DFT results

| compound | symmetry | case | functional | substitutional energy [eV] |
|---|---|---|---|---|
| Ga₃Al₃As₂Sb₄ | P1 | Sn replacing Sb (site 2 of 4), substituted fraction x = 1/8 | MACE-MPA-0+D3(BJ) (machine-learned potential) | 0.7 |